With ωB97X-D3(BJ), we obtain for the entrance-channel complex of the gas-phase ScCl₃ + CH₃OH → Sc(CH₃O)Cl₂ + HCl protolysis (singlet) a Sc-Cl distance (bond that the reaction breaks) of 2.30 Å, a Sc-Cl Mayer bond order (bond that the reaction breaks) of 1.02, a H-O distance (bond that the reaction breaks) of 0.97 Å, a H-O Mayer bond order (bond that the reaction breaks) of 0.94, a Sc-O distance (bond that the reaction forms) of 2.14 Å and a Sc-O Mayer bond order (bond that the reaction forms) of 0.34.
With ωB97X-D3(BJ), we obtain for the transition state of the gas-phase ligand exchange ScCl3 + SiH2I2 → ScCl2I + SiH2ClI (singlet path) a Sc-Cl distance (breaking bond) of 2.44 Å, a Sc-Cl Mayer bond order (breaking bond) of 0.60, a Si-I distance (breaking bond) of 2.78 Å, a Si-I Mayer bond order (breaking bond) of 0.59, a Sc-I distance (forming bond) of 2.73 Å and a Sc-I Mayer bond order (forming bond) of 0.72.
Calculations on gaseous ScCl2(NiPr2) with PBE0-D3(BJ) yield a Sc-Cl distance (centre to ligand) of 2.321 Å, a Sc-N distance (centre to ligand) of 1.945 Å, an intrinsic atomic orbital charge on the central Sc of 1.29 e and a Bader charge on the central Sc of 1.98 e.
With ωB97X-D3(BJ), we obtain for an intermediate in the gas-phase formation of Sc(C₂H₅)Cl₂ and Al(C₂H₅)₂Cl from ScCl₃ and Al(C₂H₅)₃ via ligand exchange (singlet, with both the old and the new bonds) a Sc-Cl distance (bond that the reaction breaks) of 2.41 Å, a Sc-Cl Mayer bond order (bond that the reaction breaks) of 0.69, a Al-C distance (bond that the reaction breaks) of 2.11 Å, a Al-C Mayer bond order (bond that the reaction breaks) of 0.55, a Sc-C distance (bond that the reaction forms) of 2.28 Å and a Sc-C Mayer bond order (bond that the reaction forms) of 0.56.